Within DFT (PBEsol), intermetallic Ti2MoSn (P42/mmc) is found to have a formation energy of -0.25 eV/atom. Mg3Nb2O8 (C2/m) (-3% uniaxial strain along [100]) was studied in TASK, where its calculated smallest direct gap equals 5.399 eV. Within MACE-MPA-0 (machine-learned potential), intermetallic MnAl6Sn2 (P-62m) (remark: without LO-TO splitting) is found to have a highest zone-center phonon frequency of 290 cm-1. Within HISS, MgGe2Sn2O5 (Cm) (constrained to the MgCd2Sn2O5 lattice) (remark: doubtful: a control may not isolate what it is meant to, or may not be quite as described) is found to have a calculated smallest direct gap of 2.532 eV and a hole mass (harmonic mean over directions) of 1.231 m_e. Within DFT (r2SCAN), the strontium gold boride SrAu2B2 (Fddd) is found to have a volume of 17.3 Å³/atom. Within PET-OMat-S (machine-learned potential), the strontium cobalt fluoride SrCoF6 (R-3m) is found to have a shear modulus (Hill average) of 15.48 GPa, a Young's modulus (Hill average) of 42.13 GPa, an elastic constant C11 of 58.88 GPa, an elastic constant C12 of 43.85 GPa, an elastic constant C13 of 34.09 GPa and an elastic constant C33 of 127.3 GPa. Within LAK, Y2Ga2Ge2N (I4/mmm) is found to have a calculated band gap of 0.00 eV. Within DFT (r2SCAN), intermetallic LaFe2Pb (P63/mmc) is found to have a net magnetic moment of 1.13 μB/atom. Within DFT (r2SCAN), Y4Co3Zn (Pmm2) (remark: doubtful: it relaxed to a cell whose proportions differ from the given one's by over 8%) is found to have a net magnetic moment of 0.22 μB/atom. Within DFT (PBEsol), intermetallic Ti3Fe2Pd (P4/mmm) ((001) biaxial strain, ε∥ = +3%, ε⊥ = 0) is found to have a calculated band gap of 0.00 eV. Within SevenNet-0 (machine-learned potential), intermetallic V4Ir4Zn3Cu (I4mm) is found to have a shear modulus (Hill average) of 42.20 GPa, a Young's modulus (Hill average) of 118.1 GPa, an elastic constant C11 of 280.6 GPa, an elastic constant C12 of 92.92 GPa, an elastic constant C13 of 214.5 GPa and an elastic constant C33 of 324.2 GPa. Within DFT (r2SCAN), AgAuCdSiSe4 (I-4) is found to have a lowest optical phonon at the zone centre (negative if imaginary) of -27.08 cm⁻¹. Within DFT (r2SCAN), intermetallic CsHg4Bi3 (P4/mmm) is found to have a calculated band gap of 0.00 eV. Within r²SCAN+rVV10, intermetallic Nb3Ru6Ti2Al (Immm) (remark: doubtful: the average over energy may be far from the value at the Fermi level itself, and can even change the other way) is found to have a density of states within about 0.4 eV of the Fermi level of 0.772 states/eV per atom. Within WC, the calcium magnesium selenide CaMg5Se6 (C2/m) (+1.6% biaxial strain parallel to (100)) is found to have a calculated smallest direct gap of 2.085 eV. Within PET-OMat-S (machine-learned potential), Ni2GaS3 (Cc) is found to have a volume of 17.4 Å³/atom.